Computed values

When an O atom (bonded to 1 In, 1 Ga and 1 Zn at 1.87 to 2.15 Å) in amorphous indium gallium zinc oxide with an atomic ratio of In:Ga:Zn = 1:1:4 (defect-free, melt-quenched sample 1) is calculated with LAK on r2SCAN geometries (remark: such values missed their lab check; a learned potential made the glass), the electric quadrupole coupling constant C_Q of the O-17 nucleus is 4.86 MHz.

When Li2Ca2Ta3O10 (I4/mmm) (geometry optimized at the r²SCAN level) is calculated with hybrid DFT (HSE06), the average carrier speed at the Fermi level is 7.76 ×10⁵ m/s.

We ran RPBE//r2SCAN+rVV10 on the etch step *Re + *F → ReF(g) (the Re is an adatom, and takes F from the terrace) on Re(0001) with its terrace covered by 1.0 F per nm² (1.05 nm² surface cell) (remark: not checked against measurements) and found that its ΔE_rxn before desorption of the products is -1.33 eV.

We ran PBEsol + defect scattering theory on Te on Nb's site in Nb (Im-3m) and found that its residual resistivity per atomic percent in the dilute limit is 5.59 μΩ cm per at.%.

We ran ωB97X-D3(BJ) on gaseous GaCl3(OMe2) (name: trichloro(dimethyl ether)gallium) and found that its ZPVE is 2.371 eV.

We ran DFT (PBEsol) on the band of the C-H stretch of CH2 bonded to C and N (the lower in wavenumber of 2 such; 5 modes per cell) at the reacting site after the step N-H* + Hf(NEtMe)4 → N-Hf(NEtMe)3* + HNEtMe on α-cristobalite SiO2(101) slab bearing 4.9 NH2 per square nanometer of surface (cell area 1.6 nm²) (remark: not checked against measurements; one of several forms of this termination; the product may have lower forms) and found that its infrared band strength per cell for out-of-plane polarisation is 61 km/mol.

We ran DFT (r2SCAN) on the Σ51 (1 1 10)[1-10] symmetric tilt grain boundary in bcc Mo (remark: this method missed its lab check) and found that its interfacial energy of the grain boundary is 1.812 J/m² and its areal excess volume is 0.17 Å.

We ran DFT (r2SCAN) on Al2O3 (R-3c) (corundum-type structure, in shear on (0001) along [1-100], other stresses relaxed) and found that its strain perpendicular to the slip plane at a shear strain of 19.2% is 2.5 % and its strain perpendicular to the slip plane at a shear strain of 21% is 3.1 %.

We ran ωB97X-D3(BJ) on gaseous CF3SF5⁺ (doublet, in loosely held pieces, cation of: trifluoromethylsulfur pentafluoride) and found that its minimum Hirshfeld charge on a single F atom is -0.10 e, its highest Hirshfeld charge on any F atom is 0.06 e, its charge on the C atom from Hirshfeld population analysis (HPA) is 0.31 e, its charge on the S atom from Hirshfeld population analysis (HPA) is 0.74 e, its lowest Hirshfeld spin population (Nα − Nβ) on one F atom is 0.00 and its maximum Hirshfeld atomic spin population for F is 0.23.

We ran detailed balance with unit sticking on RPBE//rev-vdW-DF2 on dmbd adsorbed on Ru(10-15) (dmbd: 2,3-dimethylbutadiene) (remark: the same calculation in rev-vdW-DF2 missed its lab check on binding energies) and found that its log10 k_des (s⁻¹) at 200 °C is 0.5, its log10 k_des (s⁻¹) at 300 °C is 3.5 and its log10 k_des (s⁻¹) at 400 °C is 5.6.

When an O atom (of a hydroxyl; neighbours Ga at 1.84 Å (which has 4 O), In at 2.12 Å (5 O); H at 1.004 Å; 1.0 Å from the defect) at interstitial H (charge +1; as a hydroxyl; nearest metals Ga at 2.4 Å, In at 2.6 Å, Zn at 2.7 Å, Zn at 2.7 Å and Ga at 2.9 Å) in melt-quenched amorphous InGaZnO4 (quench rate 3 K/ps) is calculated with HSE06 on r2SCAN geometries (remark: such values missed their lab check; a learned potential made the glass; the sign means little, as η is near 1), the electric quadrupole coupling constant C_Q of the O-17 nucleus is 5.69 MHz and the EFG tensor asymmetry is 0.76.

When a C dangling bond (backed by three Si) near the interface of nitrided SiO2 on 4H-SiC(11-20) (0.8 Å into the 4H-SiC from interface 2) is calculated with TASK (remark: one site in one model; the same calculation in HSE06 failed its lab check), the defect level (0/-1) above EV of 4H-SiC is 1.31 eV.

We ran TASK on r2SCAN geometries on hexagonal SiC (4H, P6₃mc) with 1.0×10²¹ Sb atoms/cm³ occupying 2.08% of the Si positions (neutral impurity under periodic boundary conditions, hexagonal-layer site surrounded by 4 C, site-symmetry group 3m, cell held at the undoped r2SCAN lattice, without spin-orbit coupling) (remark: the same calculation in HSE06 missed its lab check; another form is close in energy, and other methods may prefer it) and found that its optical effective mass for E ∥ c (pure host, rigid bands, equal electron count) is 0.554 mₑ and its optical effective mass normal to c of the undoped host at the same electron density in the rigid-band approximation is 0.371 mₑ.

When an isolated pair of neutral Sc and Br atoms (lowest electronic state found, positive if the Br end is positive) is calculated with scalar-relativistic r2SCAN, the dipole moment with the atoms 0.6 Å apart is -2.77 D, the dipole moment with the atoms 0.7 Å apart is -2.30 D, the dipole moment with the atoms 0.8 Å apart is -1.74 D, the dipole moment with the atoms 0.9 Å apart is -1.22 D, the dipole moment with the atoms 1 Å apart is 0.39 D and the dipole moment with the atoms 1.1 Å apart is 0.34 D.

We ran harmonic transition-state theory on rev-vdW-DF2 on the reaction 2 NH2* → NH3* + NH* on N-terminated ε-TaN(10-11) (remark: this method missed its lab check on barriers) and found that its lg(kf/s⁻¹) at 200 °C, site-normalised, unit coverages is 0.3, its lg(kf/s⁻¹) at 300 °C, site-normalised, unit coverages is 2.5, its lg(kf/s⁻¹) at 400 °C, site-normalised, unit coverages is 4.0 and its base-10 logarithm of the per-site reverse rate constant in s⁻¹ at 300 °C and unit coverages is 6.5.

When the Al(CH3)Cl adsorbate on Co(0001) is calculated with rev-vdW-DF2 (remark: some starts fell apart, so it may be short-lived), the net atoms-in-molecules (AIM) charge of the adsorbate is 0.52 e, the Δφ on adsorption at 0.85 nm² per adsorbate is -0.19 eV and the highest harmonic wavenumber of the adsorbate is 3024 cm-1.